Formula, Space group, System, Functional, Vacuum work function [eV]
(001)-oriented ZnNi8Ir2 surface, C2/m, 10.9-Å-thick slab, DFT (PBEsol), 4.92